- aqueous conversion of [Sb(H3SiO4)2(OH)(H2O)] (seesaw, singlet, ligand bound by 2 O, protonated at O ×6) to [Sb(H3SiO4)2(OH)(H2O)2] (square pyramidal, singlet, ligand bound by 2 O, protonated at O ×6), balanced by liquid water; ligand, in any protonation state: silicate: LC-ωPBE-D3(BJ)/SMD//B3LYP-D4 with no outer waters (remark: not checked against measurements) standard free energy change ΔG° at 25 °C 18.4 kJ mol⁻¹
- non-crystalline In-Ga oxide of metal composition In:Ga = 1:1, O atom (neighbours Ga at 1.87 Å (which has 5 O), In at 2.13 Å (6 O), In at 2.20 Å (6 O), In at 2.31 Å (6 O)), defect-free, melt-quenched sample 7, broadened by 1 eV, energy scale aligned to the experimental peak of ZnO: r2SCAN with a full core hole (remark: not checked against measurements; a learned potential made the glass) peak absorption cross section at the oxygen K edge (1st peak out of 4) 1.37 Mb, absolute height of the 2nd of 4 peaks in the oxygen K-edge absorption spectrum 0.59 Mb, σ_abs at the 3rd of 4 O K-edge peaks 0.64 Mb, maximum cross-section of the 4th of 4 peaks in the O K-edge absorption spectrum 0.69 Mb
- Pt on Si's site near the interface of SiO2 on Si(001) (model 3), at a depth of 3.4 Å in the Si from interface 1: TASK (remark: one site in one model) 0/-1 CTL with respect to the VBM of Si 0.66 eV
- monoclinic ZrO2 (space group P21/c), Si on Zr's site next to Ti on Zr's site, charge -1, spin 1/2, about C1 symmetry, nucleus: Zr with 7 O at 2.06 to 2.29 Å, 3.34 Å from the atom with the most spin: HSE06 (remark: not checked against measurements) ⁹¹Zr nuclear quadrupole coupling constant (NQCC) -22.1 MHz, nuclear quadrupole coupling asymmetry η 0.64
- reaction AlCpI* → AlI* + (Cp)* on Al-terminated D023-ZrAl3(110): harmonic transition-state theory on rev-vdW-DF2 (remark: this method missed its lab check on barriers) log10 k_f(200 °C) in s⁻¹ 9.0, log10 k_f(300 °C) in s⁻¹ 9.6, log10 k_f(400 °C) in s⁻¹ 10.0, log10 of the site-normalized backward rate constant in s⁻¹ at unit coverages, 300 °C 11.7
- disilicon dinitride oxide (Si2N2O) (space group Cmc2_1), iron dopant on a silicon site (Fe_Si), net magnetization 3 μB (q = +1), 4 μB (q = 0): HISS (remark: the spin is unsure; this method missed its lab check) charge-state transition level (1+/0) referenced to the VBM 0.65 eV, charge-state transition level (1+/0) under the CBM 6.78 eV
- the reactant complex of the gas-phase reaction Ru(cyclo[CHCHCHCHN])(EtCp) + Si(OH)3(Si(OH)3) → Ru(Si(OH)3)(EtCp) + Si(OH)3(cyclo[NCHCHCHCH]), singlet; second reactant: a molecular model of an oxygen vacancy, which is an Si-Si bond; surface modeled: silica: ωB97X-D3(BJ) r_Ru–N (bond cleaved in the reaction) 2.18 Å, bond order (Mayer) of the Ru–N bond broken on going from reactants to products 0.38, internuclear distance R(Si-Si) of the bond that undergoes scission 2.32 Å, MBO(Si–Si), bond broken by the reaction 0.88, r_Ru–Si (bond formed during the reaction) 4.67 Å, Mayer bond index of the Ru-Si bond that the reaction creates 0.00
- tetragonal (P42/nmc) Hf0.5Zr0.5O2 with Ho on 12.5% of the cation sites and compensating vacancies on 3.12% of the O sites, stress-free, one quasi-random Hf14Zr14Ho4O62 cell: HSE06 on r2SCAN+rVV10 geometries (remark: not checked against measurements; 4f levels left out) calculated E_gap (counting any defect levels) 5.65 eV
- pristine W(110) slab, band of the antisymmetric Mo-F stretch of F bonded to Mo and W (mixed with the W-F stretch of F bonded to Mo and W; 2 modes per cell) at the reacting site after the step MoF6 → MoF5* + F*, 1.1 nm² surface cell: PBEsol (remark: such values missed their lab check in r2SCAN+rVV10; the product may have lower forms) intensity-weighted average harmonic wavenumber 490 cm^-1
- clean (0001)-oriented α-Al2O3 surface, intact adsorbed MeNH2, adsorbed at a surface density of 0.73 × 10¹⁴ per cm²: r2SCAN on r2SCAN+rVV10 geometries change in vacuum level on adsorption (after minus before) -0.78 eV
- AgCl(100) facet, reaction Ag* + Cl* + H(Me2amd)(g) → Ag(Me2amd)* + HCl(g) (Me2amd = N,N'-dimethylacetamidinate) at a top Ag atom (originally bonded to 4 Cl), 1.81 nm² supercell: RPBE//r2SCAN+rVV10 (remark: not checked against measurements; the whole slab distorted, so it may not be the real surface) ΔE of ligand uptake 1.06 eV
- β-Si3N4(0001) (NH2: 6.0/nm², NH: 6.0/nm²), reaction N-Ti(NMe2)3* + N2H4 → N-Ti(NMe2)2(NHNH2)* + HNMe2 (co-reactant's ligand exchange; following N-H* + Ti(NMe2)4 → N-Ti(NMe2)3* + HNMe2; the grafted Ti is bonded to one NH of the surface), cell area 1.50 nm²: transition-state theory on r2SCAN+rVV10 (remark: this method missed its lab check on barriers) log10 of the rate constant (s⁻¹) for reaction from the adsorbed state at 300 °C 5.5, log10 of the rate constant (s⁻¹) for reaction from the adsorbed state at 400 °C 6.6
- 2-atom rhenium nucleus on clean θ-TaN(0001) (Ta-terminated), energetically preferred flat adsorption geometry: PBEsol r_min(Re-Re) within the cluster 2.83 Å, shortest distance to a surface Ta atom 2.51 Å, sum of the Bader charges of the cluster atoms -1.41 e, cluster net spin magnetic moment from Hirshfeld analysis 0.0 μ_B, cluster–substrate binding energy excluding the relaxation of the detached cluster (positive = bound) 13.58 eV
- monoclinic HfO2 (space group P21/c), Rh on Hf's site, charge +2, spin 3/2, about C1 symmetry, nucleus: O with 3 Hf at 2.05 to 2.12 Å, 5.18 Å from the atom with the most spin: HSE06 (remark: a lower, rearranged state exists) isotropic part of the ¹⁷O hyperfine tensor -4.05 MHz, uniaxial hyperfine constant b of the oxygen-17 nucleus (A∥ = a + 2b) -4.73 MHz, net unpaired spin inside the atomic Voronoi polyhedron 0.083 electrons, integrated s spin density inside the atomic PAW sphere 0.002 electrons, spin-up minus spin-down p occupation in the atom's PAW sphere 0.074 electrons
- α-cristobalite SiO2(101) surface with 4.9 single silanol groups per nm², band of the bend of OH bonded to Si (mixed with the antisymmetric Si-O stretch of O bonded to two Si; the higher in wavenumber of 2 such; one mode per cell) at the reacting site after the step O-SiMe3* + SiH(NMe2)3 → O-SiH(NMe2)2* + SiMe3(NMe2) (earlier: SiMe3(NMe2) binds at O-H and loses NMe2 as HNMe2), 1.6 nm² surface cell: r2SCAN+rVV10 (remark: such values missed their lab check in r2SCAN+rVV10; the product may have lower forms) harm. freq. 1081 cm^-1
- InGaZnO4 (amorphous, low density, 5.24 g/cm³), Zn atom (neighbours O at 1.93, 1.94 and 1.98 Å; H at 1.71 Å; nearest metal Zn at 2.87 Å; 1.71 Å from the defect) at an O vacancy holding one H (charge 0; as H on metal; the missing O was bonded to 2 Ga and 1 Zn; nearest metals Zn at 1.6 Å, Ga at 1.9 Å, Ga at 2.7 Å, Zn at 2.8 Å and Zn at 3.6 Å): r²SCAN (remark: not checked against measurements; a learned potential made the glass; the isotropic part lacks core polarization; this form is never the stable one in HSE06) contact hyperfine coupling to the Zn-67 nucleus 24.8 MHz, principal ⁶⁷Zn hyperfine coupling constant of smallest magnitude 22.3 MHz, principal value of A(⁶⁷Zn) with the second-largest magnitude 23.1 MHz, principal value of A(⁶⁷Zn) with the largest magnitude 28.9 MHz
- non-crystalline In-Ga oxide of metal composition In:Ga = 1:2, Ga atom (bonded to 5 O at 1.89 to 2.10 Å), undefected host, quenched structure no. 8: HSE06 on r2SCAN geometries (remark: such values missed their lab check; a learned potential made the glass) ⁷¹Ga quadrupolar coupling constant C_Q 22.4 MHz
- bare TiN(100), surface N atom (bonded to 5 Ti, and to Si of the adsorbate; 0.3 Å above the adsorbate-free surface's top heavy atom) beside intact adsorbed SiMeCl3, coverage 0.86 per nm²: PBEsol ΔSCF on r2SCAN+rVV10 geometries (remark: its lab check passed, but had no case like this; at best metastable, as a reacted form is lower) E_B(N 1s) (E_F = 0, calibrated to one experimental line) 397.75 eV, N 1s core-level shift with respect to the substrate line 0.32 eV
- amorphous 3:2:1 indium-gallium-zinc oxide, O atom (bonded to 1 In, 2 Ga and 1 Zn; 2.45 Å from the defect) at interstitial H (charge -1; as H on metal; nearest metals Ga at 1.7 Å, In at 2.1 Å, In at 2.1 Å, In at 2.9 Å and Ga at 3.2 Å): r²SCAN (remark: not checked against measurements; a learned potential made the glass; usually not the lowest form at this charge; without the cell's charged background, about 0.2 eV higher per unit of positive charge; with the core hole its sign may differ) O 1s XPS binding energy shift (initial-state approximation) referenced to the mean of all O sites in the defect-free film 0.21 eV, change in the atom's initial-state O 1s binding energy on introducing the defect -0.11 eV
- pristine molybdenum (110) surface, one impact of a neutral 50 eV Ar atom, at peak projectile force in an impact at 55° to the surface normal on a slab at 0 K, incoming line at perpendicular distances of 1.26 and 1.00 Å from two uppermost Mo atoms: r2SCAN molecular dynamics (remark: one trajectory, not a mean) instantaneous force on the projectile 62.9 eV/Å, separation between the projectile and its nearest Mo neighbour 1.53 Å, projectile depth below the topmost host atom (negative if above) -1.16 Å, kinetic energy carried by the projectile 22.02 eV
- atomic H adsorbed on Ru(10-15) precovered with 1.8 chd per nm², 1.69 nm² cell, chd: 1,3-cyclohexadiene: r2SCAN+rVV10//rev-vdW-DF2 (remark: the same calculation in rev-vdW-DF2 missed its lab check on clean surfaces) E_form (ref. H2(g)) -0.76 eV
- reaction Rh(acac)3* → Rh(acac)2* + acac* on Al/Rh-terminated RhAl(110), acac: acetylacetonate: r2SCAN+rVV10//rev-vdW-DF2 (remark: this method puts whole depositions too far uphill) reaction energy with each species adsorbed separately -2.02 eV
- unsupported 10-cation-layer slab model of the rutile (P42/mnm) GeO2 (001) surface, double-sided adsorption, 4 H2O per side per (2×2) cell of 78 Å²: one-shot HSE06 on r2SCAN+rVV10 orbitals and geometries (remark: not checked against measurements; sensitive to the arrangement of H; the k-mesh can miss a band edge) E_vac − E_CBM(bulk) averaged over both faces 3.59 eV
- the aqueous cleavage of the Sc-O bond of Sc(OH)2(H2O)-OSi(OH)3 (a cluster model of a silicate of Sc) by HF, 3 further explicit waters, etchant at 1 mol/L, a path on which the metal first binds the new group: PBE0-D3(BJ)/SMD//B3LYP-D4 (remark: this method missed its lab check; the metal has fewer neighbors than in many solids, so may react far more easily than its film; the metal may hold too few waters; ωB97M-V's barriers on metals are below measured ones; forms with a further bridge, which can be much lower, were left out) overall free-energy barrier ΔG‡ (25 °C, largest climb from the reactants or any earlier minimum) 52.4 kJ mol⁻¹, log10 of the Eyring rate constant per bond (s⁻¹) at 25 °C and 1 M etchant 3.6
- pristine MgO(100), ordered monolayer of the alcohol C18H38O (R-OH → RO* + H*, R = octadecyl, H* on a surface anion), surface density 3.79 molecules per nm², 1 in each cell: rev-vdW-DF2 (remark: this kind of calculation missed its lab check; such tilts were far too large; protons moved, so the layer isn't quite the equation's product) inclination of the molecular tails to the surface normal 48 deg
- the aqueous cleavage of the Sc-O bond of Sc(OH)2(H2O)-OSi(OH)3 (a cluster model of a silicate of Sc) by OH⁻, 3 further explicit waters, etchant at 1 mol/L, hydrolysis: ωB97M-V/SMD//B3LYP-D4 (remark: this method missed its lab check; the metal has fewer neighbors than in many solids, so may react far more easily than its film; the metal may hold too few waters; ωB97M-V's barriers on metals are below measured ones; forms with a further bridge, which can be much lower, were left out) overall free-energy barrier ΔG‡ (25 °C, largest climb from the reactants or any earlier minimum) 42.0 kJ mol⁻¹, log10 of the Eyring rate constant per bond (s⁻¹) at 25 °C and 1 M etchant 5.4
- initially bare rutile TiO2(110), after replacing 1.7 O per nm² by S, reaction O(surface) + H2S(g) → S(surface) + H2O(g), 1.15 nm² supercell: HSE06//r2SCAN+rVV10 (remark: not checked against measurements; sensitive to the slab's thickness) ΔE_r averaged over coverage from 0 to this value 0.71 eV, mean reaction energy between 0.9 nm⁻² and this coverage 0.72 eV
- InAs (F-43m) with P on 1.56% of the As sites (2.8×10²⁰ cm⁻³), periodic array of neutral dopants, at the undoped r2SCAN+rVV10 lattice, no spin-orbit coupling: TASK on r2SCAN geometries (remark: not checked against measurements) cell volume times rms matrix element of the dopant potential between conduction states separated by 0.45 Å⁻¹ and lying 1.25 eV from the band edge 17 eV Å³
- gaseous Zn(NH2), name: amidozinc: G0W0@ωB97X-D3(BJ)//ωB97X-D3(BJ) (remark: not checked against measurements) ionization energy of occupied level 1, counted from the highest, degenerate levels grouped 7.9 eV, ionization energy of occupied level 2, counted from the highest, degenerate levels grouped 9.2 eV, ionization energy of occupied level 3, counted from the highest, degenerate levels grouped 9.7 eV, ionization energy of occupied level 4, counted from the highest, degenerate levels grouped 12.2 eV, ionization energy of occupied level 5, counted from the highest, degenerate levels grouped 12.8 eV, ionization energy of occupied level 6, counted from the highest, degenerate levels grouped 15.3 eV
- elementary step HCHO* → HCO* + H* on the Rh(111) surface precovered by 2.5 Me-amd nm⁻², 1.57 nm² cell, Me-amd: N,N'-dimethylacetamidinate: rev-vdW-DF2 length of the breaking C-H bond in the transition state 1.45 Å, rigid-slab imaginary frequency at the first-order saddle point, given as a positive number 555 cm^-1, total net Bader charge of the adsorbed species in the TS geometry -0.49 e, zero-point energy contribution to the forward activation barrier -0.14 eV
- first intermediate in the aqueous oxidation of the Si-Sn bond of SiF3-SnH3 (a cluster model of SiGeSn) by H2O2, 3 further explicit waters, etchant at 1 mol/L, multistep oxidation; at this point: adduct: B3LYP-D4/C-PCM interatomic distance r(Si-Sn) for the bond to the departing group 2.606 Å, silicon–oxygen distance in the new bond 1.797 Å, angle between the newly formed bond and the leaving-group bond 85 deg
- Mn-doped GaN (P63mc, 2.78% of Ga sites substituted, 1.2×10²¹ cm⁻³), periodically repeated neutral impurity with 3m point symmetry, at the pure host's r2SCAN lattice constants, SOC not included: r²SCAN (remark: not checked against measurements) calculated majority-channel Mn d gap-level centroid, E − E_VBM 1.03 eV, calculated onset of the majority-spin Mn d-derived gap states above the VBM 0.84 eV, calculated upper edge of the majority-spin Mn d in-gap level relative to the VBM 1.29 eV, filling of the majority-spin Mn d level in the gap 68 %, Mn site-projected fraction of the majority-channel Mn d-like gap level 54 %